DFT results

Al$_{3}$ScBN$_{5}$ (Cm, monoclinic) by DFT-r2SCAN => CBM effective mass 0.61 m_e
ZrSn$_{3}$S$_{4}$Se$_{4}$ (P2/m, monoclinic) by r2SCAN+D3(BJ) => CBM effective mass 0.50 m_e